1. (100)-oriented Au4GaSb2Sn surface (I4/mmm), 8.4 Å thin film: LDA (remark: doubtful: it includes the strain energy of another functional's geometry) surface energy 0.67 J/m²
2. (0001)-oriented Co3Mn surface (R-3m), 15.8 Å thin film: r²SCAN (remark: doubtful: it includes the strain energy of another functional's geometry) surface energy 2.07 J/m²
3. (10-11)-oriented AuNi2Sn4 surface (R-3m), 10.9 Å thin film: r²SCAN+rVV10 surface energy 1.03 J/m²
4. (110)-oriented As2BaMgSr surface (Cmc2_1), 13.1 Å thin film: LDA (remark: doubtful: it includes the strain energy of another functional's geometry) surface energy 0.93 J/m²
5. CeRuSn (C2/m), (001) surface, 4.8 Å film: r²SCAN surface energy 1.17 J/m²
6. (110)-oriented Ba2CaO6Ru surface (Fm-3m), 8.8 Å thin film: vdW-DF2 (remark: not the ground state; doubtful: it includes the strain energy of another functional's geometry) surface energy 1.18 J/m²
7. (110)-oriented D03 Fe3Ge surface, 4.0 Å thin film: r²SCAN surface energy 1.68 J/m²
8. (100)-oriented Al5Ni2Ta surface (I4/mmm), 3.9 Å thin film: PET-OMat-S (machine-learned potential) surface energy 1.72 J/m²
9. (100)-oriented GeSnTe2 surface (Fdd2), 19.4 Å thin film: r²SCAN surface energy 0.33 J/m²
10. (010)-oriented CrN3U2 surface (Immm), 3.7 Å thin film: GGA-PBEsol surface energy 2.29 J/m²
11. BaNi3 (R-3m), (11-20) surface, 6.1 Å film: GGA-PBEsol surface energy 1.35 J/m²
12. (111)-oriented BBi2Pd6 surface (Fm-3m), 19.3 Å thin film: vdW-DF2 (remark: doubtful: it includes the strain energy of another functional's geometry) surface energy 0.46 J/m²
13. (110)-oriented AgSScSe2Sr surface (Cmcm), 11.5 Å thin film: GGA-PBEsol surface energy 0.65 J/m²
14. (11-20)-oriented AlCuPt surface (P-3m1), 6.4 Å thin film: r²SCAN surface energy 1.49 J/m²
15. HfPt2Cu (I4/mmm), (100) surface, 5.9 Å film: PET-MAD-S 1.6 (machine-learned potential) surface energy 2.32 J/m²
16. Tl2Cu2HfSe4 (C2/m), (010) surface, 7.7 Å film: r²SCAN+rVV10+SOC (remark: doubtful: it includes the strain energy of another functional's geometry) surface energy 0.54 J/m²
17. (110)-oriented ScSe4Y4 surface (I4/m), 12.3 Å thin film: SevenNet-l3i5 (machine-learned potential) surface energy 0.52 J/m²
18. (100)-oriented As2GaPd7 surface (I4/mmm), 3.9 Å thin film: GGA-PBEsol surface energy 1.30 J/m²
19. (101)-oriented rutile O2V surface, 4.8 Å thin film: HSE (remark: doubtful: it includes the strain energy of another functional's geometry) surface energy 0.88 J/m²
20. (11-20)-oriented F2NiPd surface (R-3m), 8.6 Å thin film: r²SCAN (remark: doubtful: it includes the strain energy of another functional's geometry) surface energy 0.67 J/m²
21. Mn2Fe (C2/m), (100) surface, 8.6 Å film: r²SCAN (remark: doubtful: it includes the strain energy of another functional's geometry) surface energy 1.98 J/m²
22. RhCoPt2 (R-3m), (11-20) surface, 8.1 Å film: LDA (remark: doubtful: it includes the strain energy of another functional's geometry) surface energy 2.89 J/m²
23. (010)-oriented C2Hf3N3Ti2 surface (Imm2), 8.9 Å thin film: LDA (remark: doubtful: it includes the strain energy of another functional's geometry) surface energy 1.97 J/m²
24. (100)-oriented Au2InZn2 surface (P4/mbm), 3.9 Å thin film: HISS+SOC (remark: doubtful: it includes the strain energy of another functional's geometry) surface energy 0.92 J/m²
25. MgSn4Te5 (R-3m), (11-20) surface, 8.8 Å film: HSE03 (remark: doubtful: it includes the strain energy of another functional's geometry) surface energy 0.17 J/m²
26. (100)-oriented AlCu3Ni4 surface (I4/mmm), 7.2 Å thin film: HSE12s (remark: doubtful: it includes the strain energy of another functional's geometry) surface energy 1.79 J/m²
27. (11-20)-oriented AuHfN surface (R-3m), 10.5 Å thin film: r²SCAN surface energy 1.50 J/m²
28. (001)-oriented Ca2MgO3 surface (Immm), 19.5 Å thin film: r²SCAN+D4 surface energy 1.70 J/m²
29. (110)-oriented Al4NiZn surface (I4_1/amd), 6.1 Å thin film: r²SCAN surface energy 1.43 J/m²
30. (10-10)-oriented AlMn2O6 surface (P-31m), 16.3 Å thin film: HSE (remark: doubtful: it includes the strain energy of another functional's geometry) surface energy 1.65 J/m²
31. (010)-oriented Cu2GeS2Se surface (Imm2), 5.6 Å thin film: r²SCAN+D3(BJ) (remark: doubtful: it includes the strain energy of another functional's geometry) surface energy 0.60 J/m²
32. CaPtPdIn (F-43m), (110) surface, 7.1 Å film: rev-vdW-DF2 (remark: doubtful: it includes the strain energy of another functional's geometry) surface energy 0.93 J/m²